Simulation summary

Task: estimate the r2SCAN+rVV10 result for a single Cu adatom on Ru(0001) under 3% of biaxial tension (remark: not checked against measurements).
Answer: lowest hopping diffusion barrier 0.162 eV

Task: estimate the ωB97M-V//ωB97X-D3(BJ) result for the gas-phase reaction RuO4 + Si(NH2)(OSiH3)3 → RuO3(NHSi(OSiH3)3)(OH) (second reactant: a molecular model of an amino group on oxide; surface modeled: silicon oxynitride) (remark: spin-contaminated).
Answer: ratio of the Eckart tunneling-corrected to the uncorrected rate constant for the highest TS at 100 °C 3.6, ratio of the Eckart tunneling-corrected to the uncorrected rate constant for the highest TS at 200 °C 2.2, ratio of the Eckart tunneling-corrected to the uncorrected rate constant for the highest TS at 300 °C 1.7 and ratio of the Eckart tunneling-corrected to the uncorrected rate constant for the highest TS at 400 °C 1.5